With DFT-r2SCAN, we obtain for Ca on Hf's site next to S on O's site in monoclinic HfO2 in P21/c (charge +4, at a 3-fold site of O, C1 symmetry, local vibrational mode: the highest of 3, mainly a stretch of O-S) (remark: the structure may be metastable in r2SCAN) a fractional contribution to the kinetic energy of the mode from one oxygen atom located 1.55 Å from the defect sulfur of 0.53, a fraction of the mode's kinetic energy localized on the defect's S atom of 0.34, a fraction of the mode's kinetic energy on an O atom 1.57 Å from the defect's S (larger fraction of 2 such atoms) of 0.06 and a mode kinetic energy fraction on O at 1.57 Å from the defect S atom (lower value of 2 such neighbors) of 0.02.
Calculations on B on Ga's site next to interstitial Li in wurtzite GaN in P63mc (charge +1, Cs symmetry, local vibrational mode: the 8th highest of 9, in a phonon gap) with DFT-r2SCAN yield a fractional contribution to the kinetic energy of the mode from one nitrogen atom located 1.79 Å from the defect boron of 0.25, a fraction of the mode's kinetic energy localized on the defect's B atom of 0.23, a fraction of the mode's kinetic energy localized on the defect's Li atom of 0.15, a fractional contribution to the kinetic energy of the mode from one nitrogen atom located 1.58 Å from the defect boron of 0.04, a mode KE fraction on one Ga at 2.41 Å from defect Li (higher of 2 values) of 0.04 and a lesser of the fractional contributions to the mode kinetic energy from the 2 Ga neighbours 2.41 Å away from the Li of the defect of 0.04.
Calculations on a N–Si defect pair (N_i–Si_C) in 4H-SiC in P63mc, No. 186 (4H polytype, charge +1, C1 symmetry, local vibrational mode: the 5th highest of 5, in a phonon gap) with DFT-r2SCAN yield a mode KE fraction on one Si at 1.69 Å from defect N (higher of 2 values) of 0.19, a fraction of the mode's kinetic energy localized on the defect's Si atom of 0.18, a lesser of the fractional contributions to the mode kinetic energy from the 2 Si neighbours 1.69 Å away from the N of the defect of 0.12, a mode KE fraction on one C (2.10 Å from defect Si) of 0.07, a fractional contribution to the mode kinetic energy from one Si neighbor 2.18 Å from the defect's Si of 0.05 and a mode KE fraction on one nearby C of 0.04.
With DFT-r2SCAN, we obtain for Si on Y's site next to a vacancy of O in cubic Y2O3 in Ia-3 (charge -3, C1 symmetry, local vibrational mode: the only one, mainly a stretch of O-Si) a fractional contribution to the kinetic energy of the mode from one oxygen atom located 1.77 Å from the defect silicon of 0.68 and a fraction of the mode's kinetic energy localized on the defect's Si atom of 0.19.